When ZrO (P-62m) (in the TiO lattice) is calculated with BLYP, the D(E) averaged from about 0.2 eV below to about 0.2 eV above EF is 0.052 states/eV per atom.
We ran r2SCAN on Lu3MoO6 (R-3) (remark: doubtful: the run may have ended in a false, metastable or unconverged electronic or spin state) and found that its calculated energy band gap is 0.0 eV.
When In4Al2As3Sb3 (P3m1) is calculated with PBEsol, the frequency of the lowest Γ-point optical mode (negative values denote imaginary frequencies) is 24.20 cm-1, the orientation-averaged phonon thermal conductivity at 300 K is 6.604 W/m-K, the basal-plane (⊥ c) lattice thermal conductivity at T = 300 K is 8.128 W/m-K and the average κL at 300 K (isotopically pure) is 6.618 W/m-K.
We ran HSEsol on TaNb2Sb3 (Imm2) (1.5 GPa) and found that its V/N is 20 Å³ per atom.
When Zn4GaSi (Pmmm) is calculated with PBEsol, the E_form is 0.1 eV per atom.
We ran HSE06 on WAlO4 (Cmmm) (-1% biaxial strain in the (001) plane) and found that its D(E) averaged from about 0.2 eV below to about 0.2 eV above EF is 0.057 states/eV per atom, its E_strained − E_unstrained is 3.392 meV/atom and its average in-plane stress (tensile positive) is -5.546 GPa.
When AuBiOTe (Cmme) (3 GPa) is calculated with HSE06, the calculated direct gap Eg,dir is 0.494 eV.
We ran PET-MAD-S 1.6 (machine-learned potential) on SrPdF6 (Fm-3m) (remark: without LO-TO splitting) and found that its ω_max(Γ) is 601 cm-1.